KCuCr<sub>2</sub>S<sub>4</sub> (C2, no. 5) by r²SCAN => transport spin polarization for the optimal current direction 0.0 %, maximal altermagnetic spin-splitting energy 0.00 eV, mean altermagnetic spin-splitting energy ⟨ΔE⟩ 0.000 eV, energy of the lowest non-altermagnetic order relative to the lowest altermagnetic order -1.2 meV per magnetic atom
potassium hexachlorotantalate(IV) (K<sub>2</sub>TaCl<sub>6</sub>) (P2<sub>1</sub>/c, no. 14) by r²SCAN+rVV10 => transport spin polarization for the optimal current direction 0.0 %, maximal altermagnetic spin-splitting energy 0.00 eV, mean altermagnetic spin-splitting energy ⟨ΔE⟩ 0.000 eV, energy of the lowest non-altermagnetic order relative to the lowest altermagnetic order -3.7 meV per magnetic atom
InCrBr<sub>3</sub> (C2/c, no. 15) by r²SCAN+rVV10 => transport spin polarization for the optimal current direction 0.0 %, maximal altermagnetic spin-splitting energy 0.00 eV, mean altermagnetic spin-splitting energy ⟨ΔE⟩ 0.000 eV, energy of the lowest non-altermagnetic order relative to the lowest altermagnetic order -0.2 meV per magnetic atom
Rb<sub>3</sub>FeO<sub>3</sub> (C2/m, no. 12) by r²SCAN => transport spin polarization for the optimal current direction 0.0 %, maximal altermagnetic spin-splitting energy 0.00 eV, mean altermagnetic spin-splitting energy ⟨ΔE⟩ 0.000 eV
Fe<sub>2</sub>F<sub>7</sub> (Imma, no. 74) by r²SCAN+U => transport spin polarization for the optimal current direction 0.0 %, maximal altermagnetic spin-splitting energy 0.00 eV, mean altermagnetic spin-splitting energy ⟨ΔE⟩ 0.000 eV, energy of the lowest non-altermagnetic order relative to the lowest altermagnetic order -1.8 meV per magnetic atom
AgPtO<sub>3</sub> (Cc, no. 9) by r²SCAN => transport spin polarization for the optimal current direction 0.0 %, maximal altermagnetic spin-splitting energy 0.00 eV, mean altermagnetic spin-splitting energy ⟨ΔE⟩ 0.000 eV, energy of the lowest non-altermagnetic order relative to the lowest altermagnetic order -32.4 meV per magnetic atom
HgMn(SCN)<sub>4</sub> (I-4, no. 82) by r²SCAN => transport spin polarization for the optimal current direction 0.0 %, maximal altermagnetic spin-splitting energy 0.00 eV, mean altermagnetic spin-splitting energy ⟨ΔE⟩ 0.000 eV
copper(II) phosphate (Cu<sub>3</sub>(PO<sub>4</sub>)<sub>2</sub>) (P-1, no. 2) by r²SCAN => transport spin polarization for the optimal current direction 0.0 %, maximal altermagnetic spin-splitting energy 0.00 eV, mean altermagnetic spin-splitting energy ⟨ΔE⟩ 0.000 eV
Li<sub>2</sub>Fe<sub>2</sub>OSe<sub>3</sub> (Pc, no. 7) by r²SCAN => transport spin polarization for the optimal current direction 0.0 %, maximal altermagnetic spin-splitting energy 0.00 eV, mean altermagnetic spin-splitting energy ⟨ΔE⟩ 0.000 eV, energy of the lowest non-altermagnetic order relative to the lowest altermagnetic order -164.1 meV per magnetic atom
CuMnInTe<sub>3</sub> (Cc, no. 9) by r²SCAN => transport spin polarization for the optimal current direction 0.0 %, maximal altermagnetic spin-splitting energy 0.00 eV, mean altermagnetic spin-splitting energy ⟨ΔE⟩ 0.000 eV, energy of the lowest non-altermagnetic order relative to the lowest altermagnetic order -2.5 meV per magnetic atom
CeMoO<sub>3</sub> (Pnma, no. 62) by r²SCAN+U => transport spin polarization for the optimal current direction 0.0 %, maximal altermagnetic spin-splitting energy 0.00 eV, mean altermagnetic spin-splitting energy ⟨ΔE⟩ 0.000 eV, energy of the lowest non-altermagnetic order relative to the lowest altermagnetic order 0.0 meV per magnetic atom
Li2MnOSe (P42/mmc) by r²SCAN => transport spin polarization for the optimal current direction 0.0 %, maximal altermagnetic spin-splitting energy 0.00 eV, mean altermagnetic spin-splitting energy ⟨ΔE⟩ 0.000 eV, energy of the lowest non-altermagnetic order relative to the lowest altermagnetic order -13.0 meV per magnetic atom
Cu<sub>3</sub>Au<sub>2</sub>O<sub>6</sub> (C2, no. 5) by r²SCAN => transport spin polarization for the optimal current direction 0.0 %, maximal altermagnetic spin-splitting energy 0.00 eV, mean altermagnetic spin-splitting energy ⟨ΔE⟩ 0.000 eV, energy of the lowest non-altermagnetic order relative to the lowest altermagnetic order -8.2 meV per magnetic atom
Zn<sub>4</sub>Fe<sub>4</sub>N<sub>7</sub> (F-43m, no. 216) by r²SCAN => transport spin polarization for the optimal current direction 0.0 %, maximal altermagnetic spin-splitting energy 0.00 eV, mean altermagnetic spin-splitting energy ⟨ΔE⟩ 0.000 eV, energy of the lowest non-altermagnetic order relative to the lowest altermagnetic order -0.3 meV per magnetic atom
NiCrO(AsO<sub>4</sub>) (C2/c, no. 15) by r²SCAN+U => transport spin polarization for the optimal current direction 0.0 %, maximal altermagnetic spin-splitting energy 0.00 eV, mean altermagnetic spin-splitting energy ⟨ΔE⟩ 0.000 eV, energy of the lowest non-altermagnetic order relative to the lowest altermagnetic order -4.7 meV per magnetic atom
LiMn<sub>2</sub>GaN (P4/mmm, no. 123) by r²SCAN => transport spin polarization for the optimal current direction 24 %, maximal altermagnetic spin-splitting energy 1.68 eV, mean altermagnetic spin-splitting energy ⟨ΔE⟩ 0.429 eV, energy of the lowest non-altermagnetic order relative to the lowest altermagnetic order 87.4 meV per magnetic atom
vanadium monosulfide (VS) (P6<sub>3</sub>/mmc, no. 194) by r²SCAN => transport spin polarization for the optimal current direction 0.0 %, maximal altermagnetic spin-splitting energy 0.00 eV, mean altermagnetic spin-splitting energy ⟨ΔE⟩ 0.000 eV, energy of the lowest non-altermagnetic order relative to the lowest altermagnetic order -163.3 meV per magnetic atom
Cu4O3 (I41/amd) by r²SCAN+rVV10 => transport spin polarization for the optimal current direction 0.0 %, maximal altermagnetic spin-splitting energy 0.00 eV, mean altermagnetic spin-splitting energy ⟨ΔE⟩ 0.000 eV, energy of the lowest non-altermagnetic order relative to the lowest altermagnetic order -9.6 meV per magnetic atom
RuNbO4 (I41md) by r²SCAN => transport spin polarization for the optimal current direction 0.0 %, maximal altermagnetic spin-splitting energy 0.00 eV, mean altermagnetic spin-splitting energy ⟨ΔE⟩ 0.000 eV, energy of the lowest non-altermagnetic order relative to the lowest altermagnetic order -21.2 meV per magnetic atom
cobalt(II) oxide (CoO) (P4<sub>2</sub>/mnm, no. 136) by r²SCAN+U => transport spin polarization for the optimal current direction 0.0 %, maximal altermagnetic spin-splitting energy 0.00 eV, mean altermagnetic spin-splitting energy ⟨ΔE⟩ 0.000 eV, energy of the lowest non-altermagnetic order relative to the lowest altermagnetic order -17.3 meV per magnetic atom
CrRe2O6 (P42/mnm) by r²SCAN => transport spin polarization for the optimal current direction 0.0 %, maximal altermagnetic spin-splitting energy 0.00 eV, mean altermagnetic spin-splitting energy ⟨ΔE⟩ 0.000 eV, energy of the lowest non-altermagnetic order relative to the lowest altermagnetic order -6.8 meV per magnetic atom
FeHfF6 (Immm) by r²SCAN+U => transport spin polarization for the optimal current direction 0.0 %, maximal altermagnetic spin-splitting energy 0.00 eV, mean altermagnetic spin-splitting energy ⟨ΔE⟩ 0.000 eV
NaCu2O2 (Pnma) by r²SCAN => transport spin polarization for the optimal current direction 0.0 %, maximal altermagnetic spin-splitting energy 0.00 eV, mean altermagnetic spin-splitting energy ⟨ΔE⟩ 0.000 eV
V2ReO6 (P42/mnm) by r²SCAN => transport spin polarization for the optimal current direction 0.0 %, maximal altermagnetic spin-splitting energy 0.00 eV, mean altermagnetic spin-splitting energy ⟨ΔE⟩ 0.000 eV, energy of the lowest non-altermagnetic order relative to the lowest altermagnetic order -35.1 meV per magnetic atom
Lu<sub>2</sub>Mo<sub>2</sub>O<sub>7</sub> (I4<sub>1</sub>/a, no. 88) by r²SCAN+U => transport spin polarization for the optimal current direction 0.0 %, maximal altermagnetic spin-splitting energy 0.00 eV, mean altermagnetic spin-splitting energy ⟨ΔE⟩ 0.000 eV
CdI2-type vanadium(II) bromide (P-3m1, no. 164) by r²SCAN+U => transport spin polarization for the optimal current direction 0.0 %, maximal altermagnetic spin-splitting energy 0.00 eV, mean altermagnetic spin-splitting energy ⟨ΔE⟩ 0.000 eV
kieserite-type CoSO<sub>4</sub>·H<sub>2</sub>O by r²SCAN+U => transport spin polarization for the optimal current direction 0.0 %, maximal altermagnetic spin-splitting energy 0.00 eV, mean altermagnetic spin-splitting energy ⟨ΔE⟩ 0.000 eV, energy of the lowest non-altermagnetic order relative to the lowest altermagnetic order -2.3 meV per magnetic atom
Cu2OCl2 (Fddd) by r²SCAN+rVV10 => transport spin polarization for the optimal current direction 0.0 %, maximal altermagnetic spin-splitting energy 0.00 eV, mean altermagnetic spin-splitting energy ⟨ΔE⟩ 0.000 eV, energy of the lowest non-altermagnetic order relative to the lowest altermagnetic order -7.0 meV per magnetic atom
thallium cobalt trichloride (TlCoCl<sub>3</sub>) (P6<sub>3</sub>/mmc, no. 194) by r²SCAN+U => transport spin polarization for the optimal current direction 0.0 %, maximal altermagnetic spin-splitting energy 0.00 eV, mean altermagnetic spin-splitting energy ⟨ΔE⟩ 0.000 eV, energy of the lowest non-altermagnetic order relative to the lowest altermagnetic order -0.5 meV per magnetic atom
corundum-type cobalt(III) oxide by r²SCAN+U+rVV10 => transport spin polarization for the optimal current direction 0.0 %, maximal altermagnetic spin-splitting energy 0.00 eV, mean altermagnetic spin-splitting energy ⟨ΔE⟩ 0.000 eV
CsVO2 (Pnma) by r²SCAN+U => transport spin polarization for the optimal current direction 0.0 %, maximal altermagnetic spin-splitting energy 0.00 eV, mean altermagnetic spin-splitting energy ⟨ΔE⟩ 0.000 eV, energy of the lowest non-altermagnetic order relative to the lowest altermagnetic order -39.8 meV per magnetic atom
cubic double perovskite barium yttrium ruthenate by r²SCAN+rVV10 => transport spin polarization for the optimal current direction 0.0 %, maximal altermagnetic spin-splitting energy 0.00 eV, mean altermagnetic spin-splitting energy ⟨ΔE⟩ 0.000 eV